First-principles data

## vanadium silicide (VSi2) [P6222, no. 180], F bound to the Si vacancy, F adjacent to 2 V and 4 Si, including the cost of creating the Si vacancy, relative to gas-phase F2 and pure silicon
r²SCAN results
remark: not checked against measurements
dissolution energy neglecting zero-point vibrations: 0.51 eV
ZPE-corrected solution energy: 0.53 eV

## SiO2 on the polar planes of SiC (4H polytype), Si dangling bond (backed by three C) with P in place of the Si (charge 0; 0.6 Å into the 4H-SiC from the interface at the Si face (0001) of 4H-SiC; nearest its centre are P at 0.0 Å, C at 1.9 Å and C at 1.9 Å) in a stack
PBEsol on HSE06 geometries results
remark: atoms' shifts narrowly missed their lab check; one small model of the interface
defect-induced O 1s XPS binding energy shift in the initial-state approximation, averaged over 3 atoms located 3.1 Å from the center of the defect: -0.04 eV
initial-state Si 2p shift from the defect for the 3rd highest-valued of 3 atom sorts at 3.2 Å from the defect's centre, averaged over 2 atoms: -0.06 eV
defect-induced Si 2p BE shift without final-state effects (one atom 3.2 Å from the defect center, 2nd highest signed value of the 3 site types there): -0.01 eV
defect-induced initial-state Si 2p binding-energy shift for one atom 3.2 Å from the defect center (highest value among 3 site types at that distance): 0.05 eV
change in initial-state Si 2p binding energy caused by the defect at one atom 3.3 Å from its centre: 0.09 eV
change in initial-state O 1s binding energy caused by the defect at one atom 3.4 Å from its centre: 0.02 eV

## Ge4SeS3 [P-1, no. 2], germanium-site niobium, ordered-alloy cell, site 2i, S coordination number 3, mean interatomic distance to these S atoms 2.44 Å
r2SCAN+rVV10 with HSE06 band edges results
remark: a charge may not be stable
most positive thermodynamically stable charge state: 2 e
lowest stable charge state q: -2 e

## a Si dangling bond (backed by two Si and one O) near the interface of HfO2/SiO2 on Si(001) (model 2), 0.5 Å into the Si from interface 1, the upper (001) face of Si against SiO2, total charge -1, reaction: Si-H + H in a bond of the channel → bare Si + H2
HISS results
remark: one path at one site in one model; the bonds that change differ from those named; an end point may not be fully relaxed; the products have a lower arrangement; the same calculation in HSE06 missed its lab check
back-reaction barrier, Eb,rev: 1.16 eV

## hafnium zirconium oxide (HfZrO4) [Pc, no. 7], hafnium-site aluminum, polar orthorhombic phase, Hf and Zr in alternate (001) planes, charge -1, C1 symmetry, atom: the defect's Al, with 6 O as neighbours
r²SCAN results
on-site force constant along the stiffest axis (all other atoms fixed): 13.9 eV/Å²
second-largest eigenvalue of the single-atom Hessian (all other atoms frozen): 11.0 eV/Å²
smallest eigenvalue of the on-site force-constant matrix with all other atoms held fixed: 10.7 eV/Å²

## Si, tin at a substitutional site neighboring gold at a substitutional site, q = +1, S = 1, approx. C3v
r2SCAN on HSE06 geometries results
remark: the ground state is unsure
combined contribution of all gold atoms to the net spin magnetisation: 0.29 electrons
combined contribution of all silicon atoms to the net spin magnetisation: 1.70 electrons
combined contribution of all tin atoms to the net spin magnetisation: 0.01 electrons

## Mn substituting for Sc at the coincidence interface of Al3Sc(111) with Ti(0001), one solute atom per 0.87 nm², matched at 1:4 surface cells, rotated by 0°, Ti strained by -1.6% and -1.6%
r²SCAN results
remark: this method missed its lab check; an idealized interface, with no sites tried inside the Ti; the conductor would break within itself first
Rice-Wang embrittlement energy per solute atom, signed negative for embrittlers and positive for cohesion enhancers, solute ending up on the Al3Sc fracture surface: 0.37 eV
change in ideal work of separation per unit area on solute segregation, solute remaining on the Al3Sc surface: 0.07 J m-2

## 2H-MoSe2, molybdenum-site cadmium
DD-RSH-CAM results
minimum Cd–Se interatomic distance in charge state -2: 2.69 Å
Cd off-site displacement, q = -2: 0.09 Å

## reaction Cu(P(CH3)3)(acac)* → Cu(CH3C(O)CHC(CH2)O)(P(CH3)3)* + H* on Al-terminated θ-CuAl2(001) precovered with 1.6 acac per nm², 1.83 nm² cell, acac: acetylacetonate
optB88-vdW//rev-vdW-DF2 results
remark: the same calculation in rev-vdW-DF2 missed its lab check on clean surfaces' barriers; the surface itself rearranges
transition-state energy relative to that on the clean surface, both referenced to the gas phase: -0.22 eV

## an adlayer of N(CH3)2 on Al/Ru-terminated RuAl(110), 1.01 nm² cell
optB88-vdW//rev-vdW-DF2 results
remark: not checked against measurements; the surface itself rearranges; a forced packing, past saturation
ΔEf per adsorbate at θ = 6.9 nm⁻² (ref. CH4(g), NH3(g), H2(g)): 2.42 eV

## chlorinated α-Al2O3(0001) bearing 5.1 nm⁻² terminal Cl and 5.1 nm⁻² bridging OH, reaction O-H* + HfCl4 → O-HfCl3* + HCl (first ligand exchange), calculated in a cell of 1.37 square nanometers
HSE06-D3(BJ)//r2SCAN+rVV10 results
remark: r2SCAN+rVV10 missed its lab check on barriers; includes a rearrangement after desorption
overall barrier for reaction and desorption, taken as the largest uphill energy difference from any earlier to any later state: 1.91 eV

## HfSiO4 [I41/amd, no. 141], silicon-on-hafnium antisite neighboring silicon-site phosphorus, charge -1, atom: P with 4 O at 1.50 to 1.56 Å, part of the defect
r2SCAN ΔSCF results
remark: such values missed their lab check, which had only other elements
P 2p core-level binding energy shift relative to substitutional P on the Si site in charge state +1: -1.11 eV
initial-state component of the P 2p XPS chemical shift, referenced to phosphorus substituting for silicon in the +1 charge state: -1.08 eV
core-hole screening contribution to the P 2p binding-energy shift with respect to substitutional P_Si with charge +1: -0.03 eV